First-principles data

At the LDA level, the (110) surface of Ti4CuGa5 (P4/m) (17.5 Å film) shows a work function of 3.76 eV.

According to SevenNet-l3i5 (machine-learned potential), SnGeSeTe (R3m, No. 160) has a formation energy of -0.27 eV per atom.

At the r²SCAN level, a (11-20) film of MoRuGe (about 8 Å thick (on the ordered crystal's own axes), with W for the outermost Ru) shows a density of states within about 0.2 eV of the Fermi level of 0.587 states/eV per atom.

At the r²SCAN level, Sr₄CaS₅ (I4/mmm, No. 139) shows a lattice constant a of 4.233 Å and a lattice constant c of 29.86 Å.

At the PBEsol level, V_F⁰ in RbLiSiF₆ (P312, No. 149) (27-atom supercell, referenced to the pure elements) shows a formation energy of 6.30 eV.

According to r²SCAN, Ag_Pd in BaPd₂P (I4₁/amd, No. 141) (1 in every 16 substituted) has a substitution energy of 0.79 eV.

According to BLYP+SOC, a (0 1 0)-oriented CsNa₂H₃ surface (Immm, No. 71) (9.5-Å-thick slab) has an electron affinity of 0.71 eV.

At the r²SCAN level, Co₃IrPt₄Si₄ (I4̄2m, No. 121) shows a density of states within about 0.4 eV of the Fermi level of 0.725 states/eV per atom and an energy of mixing from CoPtSi and IrPtSi in the P4/nmm structure of 5.466 meV/atom.

According to HSE06, CrCo₂Zn₂ (I4/mmm, No. 139) has a density of states within about 0.4 eV of the Fermi level of 0.452 states/eV per atom.

At the r²SCAN level, Ga substituting for Al in CaZn4Al2 (I4/mmm) (1 in 8) shows a density of states within about 0.4 eV of the Fermi level of 0.369 states/eV per atom.

According to r²SCAN, the (100) surface of Fe3Co (P4/nmm) (5.6 Å film) has a density of states within about 0.2 eV of the Fermi level of 0.649 states/eV per atom, a spin polarisation near the Fermi level of -55.64 % and a largest spin moment on one atom of 3.212 μB.

According to EAM (force field), Ag₉Cu (P4/mmm, No. 123) has a lowest optical phonon at the zone centre (negative if imaginary) of 34.64 cm⁻¹.

According to LDA, the (100) surface of TaRh2Al (I4/mmm) (6.1 Å film) has a density of states within about 0.2 eV of the Fermi level of 0.883 states/eV per atom.

At the PBEsol level, a (1 1 0)-oriented In₅Sn₆ surface (C2/m, No. 12) (10.8-Å-thick slab) (remark: doubtful: the cells may differ in a second way, such as a distortion that only some of them made, so their differences needn't come from the stated change) shows a work function of 4.07 eV.

According to r²SCAN, Ag₇Al (Pmmm, No. 47) has a lattice constant a of 2.922 Å, a lattice constant b of 5.850 Å and a lattice constant c of 7.960 Å.

According to LDA, a neutral Ge interstitial in La5Ge2Sb (Fmmm) (32-atom cell) has a density of states within about 0.4 eV of the Fermi level of 0.955 states/eV per atom.